Computed values

NbO5V in P4/nmm; DFT (r2SCAN) (remark: doubtful); hole effective mass (harmonic mean over directions) 2.026 mₑ
InO3Sb in R-3; r²SCAN+D3(BJ); hole effective mass (harmonic mean over directions) 2.101 mₑ
magnesium hafnate in R-3; HSEsol (remark: doubtful); hole effective mass (harmonic mean over directions) 2.045 mₑ
Cs2NH5 in Cm; DFT (r2SCAN); hole effective mass (harmonic mean over directions) 1.284 mₑ; Voigt–Reuss–Hill shear modulus 3.51 GPa; isotropic Young's modulus in the Voigt–Reuss–Hill (VRH) scheme 9.35 GPa; Poisson's ratio (Voigt–Reuss–Hill average) 0.331; aggregate compressional wave velocity VP 2.204 km s⁻¹; polycrystalline shear wave velocity 1.107 km s⁻¹
Cl4Sc4SeTe3 in Fmm2; DFT (LDA) (remark: doubtful); hole effective mass (harmonic mean over directions) 0.333 mₑ
In3AlSbP2As in Ima2; DFT (r2SCAN); hole effective mass (harmonic mean over directions) 0.124 mₑ; E_mix (ref. In3AlP3As and In3AlSb3As, both Amm2) 38.83 meV atom⁻¹
Ca2MoN3 in P-1; MVS (remark: doubtful); hole effective mass (harmonic mean over directions) 1.496 mₑ
Br2Cl6Cs3Ge2Rb in Amm2; DFT (PBEsol) (remark: doubtful); hole effective mass (harmonic mean over directions) 0.206 mₑ
HHfITe in R3m, 2D sheet, 1 layer; DFT (LDA); hole effective mass (harmonic mean over directions) 0.824 mₑ
Br5CdClRbSb in P1; rSCAN (remark: doubtful); hole effective mass (harmonic mean over directions) 6.587 mₑ
In3BNP3 in Cm; TPSS (remark: doubtful: the gap is so narrow that the bands may be inverted); hole effective mass (harmonic mean over directions) 0.314 mₑ
LiNaTe in P4/nmm; WC; hole effective mass (harmonic mean over directions) 0.465 mₑ